According to r²SCAN, HfO₂/GaN(0001) interface with a nearby nitrogen vacancy (0.9 Å into the GaN from interface 2, the N face, (000-1), of GaN against HfO2, total charge +2, reaction: H in the N vacancy → the vacancy + H on a nearby anion) (remark: one path at one site in one model; the products have a lower arrangement; not checked against measurements) has a back-reaction barrier, Eb,rev of 1.07 eV and a reaction energy, ΔE of 0.92 eV.
According to r2SCAN with HSE06 band edges, a Se dopant on an O site (Se(O)) in HfZrO₄ (space group P1̄) (ordered alloy, host site 2i (neighbors: 1 × Hf, 2 × Zr, 1 × O, ⟨d⟩ = 2.20 Å), μi = μi(pure element)) (remark: not checked against measurements) has a defect formation energy E^f for a mid-gap Fermi level of 6.52 eV and a stable charge state q at midgap EF of 0.00 e.
At the r2SCAN+rVV10 level, the etch step CCl4(g) → CCl3 (on 1 Sr) + Cl (on 2 Sr), where the CCl3 is held only through its Cl, with no bond from its C to the surface (CCl4 breaking its C-Cl bond) on pristine tetragonal SrTiO₃(001) with SrO termination (A = 1.21 nm² per surface cell) (remark: a structure isn't fully relaxed) shows a ZPVE correction to the activation barrier from the adsorbed state of -0.02 eV and a ZPVE correction to the saddle-point energy relative to isolated reactants of -0.01 eV.
At the HSE level, Mg on Ga's site next to P on N's site in wurtzite GaN (space group P63mc) (charge 0, spin 1/2, about C3v symmetry) shows a sum of Ga atomic spin populations of 0.04 electrons, a sum of Mg atomic spin populations of 0.06 electrons, a sum of N atomic spin populations of 0.36 electrons and a sum of P atomic spin populations of 0.55 electrons.
According to RPBE//rev-vdW-DF2, the reaction Cu(acac)2(g) + 3/2 O2(g) → Cu(s) + 2 CH3C(O)CHO(g) + 2 CH2CO(g) + H2O(g) (acac: acetylacetonate) (remark: this method missed its lab check, putting depositions too far uphill) has a reaction energy without zero-point or thermal corrections of -1.91 eV, a reaction Gibbs energy at 200 °C with all gaseous species at partial pressures of 1 bar of -4.44 eV, a reaction Gibbs energy at 300 °C with all gaseous species at partial pressures of 1 bar of -4.90 eV and a reaction Gibbs energy at 400 °C with all gaseous species at partial pressures of 1 bar of -5.36 eV.
According to GGA-PBEsol, adsorbed H* on the (111) facet of Co (space group Fm3̄m) (vicinal (332) face without reconstruction, 11.3 Å terraces separated by close-packed B ledges (triangular microfacets), one H per 7.3 Å of ledge, occupying an hcp hollow at the centre of the terrace and bonding to 3 terrace Co) (remark: not checked against measurements) has an energy relative to the most stable terrace site of 0.03 eV.
According to HSE, Hf on Al's site next to O on N's site in wurtzite AlN (space group P63mc) (charge +1, spin 1/2, about C1 symmetry, nucleus: N with 4 Al at 1.88 to 1.90 Å, 3.61 Å from the atom with the most spin) has a smallest-magnitude principal value of the ¹⁴N hyperfine tensor of 23.1 MHz, a nitrogen-14 hyperfine interaction tensor eigenvalue with the middle absolute value of 23.2 MHz, a principal ¹⁴N hyperfine coupling constant of largest magnitude of 29.4 MHz and a core spin-polarisation contribution to the ¹⁴N Fermi contact term of -1.51 MHz.
According to TASK on r2SCAN geometries, ZnTe (space group F-43m) doped with Li to 1.1×10²¹ cm⁻³ (6.25% substitution of Zn) (periodic impurity array (q = 0), undoped r2SCAN+rVV10 latt. params., w/o SOC) (remark: not checked against measurements) has a hole–dopant scattering potential (rms matrix element × cell volume) for states 0.73 Å⁻¹ apart and 0.23 eV from the band edge of 37 eV Å³.
At the GGA-PBEsol level, CdSe (space group P63mc) (wurtzite structure, in tension along [2-1-10], other stresses relaxed) (remark: not checked against measurements) shows an ε_eng at peak tensile stress of 20 %.
According to rev-vdW-DF2, the band of the Si-O stretch of O bonded to Hf and Si (one mode per cell) at the reacting site after the step Hf-O-H* + Ti(OMe)4 → Hf-O-Ti(OMe)3* + MeOH (earlier: HfCl4 binds at O-H and loses Cl as HCl, then H2O replaces the grafted group's Cl with OH, releasing HCl (three times)) on α-cristobalite SiO₂(101) surface with 4.9 single silanol groups per nm² (A_cell = 1.6 nm²) (remark: such values missed their lab check in r2SCAN+rVV10; the product may have lower forms) has a ν̃_harm of 1012 cm⁻¹.
At the rev-vdW-DF2 on r2SCAN+rVV10 geometries level, the reaction Y-O + HCl → Y-Cl + H-O of one molecule with one Y-O bond in Y₂O₃ with an amorphous structure (minimum over the sampled bonds of this type) (remark: the same calculation in r2SCAN+rVV10 missed its lab check on reaction energies; a learned potential made the glass; the search is unsure in glasses with a metal; the attacked bond doesn't fully break; includes a lasting rearrangement of the glass; includes a settling of the glass itself) shows an energy change on reaction, starting from the free gas and the gas-free glass (negative when favoured) of -1.96 eV.
At the r2SCAN ΔSCF on r2SCAN+rVV10 geometries level, a C atom (bonded to H, 2 C and Hf; one of 5 alike) of intact adsorbed HfCp(NMe2)3 on clean TiN(100) (θ = 0.86 nm⁻²) (remark: not checked against measurements) shows an initial-state part of the C 1s shift (relative to C bonded to H, 2 C and Hf in gaseous HfCp(NMe2)3, after adding the adsorbate-free surface's work function) of 0.16 eV.